Computed values

Crystal; Symmetry; Theory; Calculated band gap [eV]
Li2SrCdAs2; P3m1; r²SCAN+rVV10; 0.76
As2O5; P41212; r²SCAN; 2.44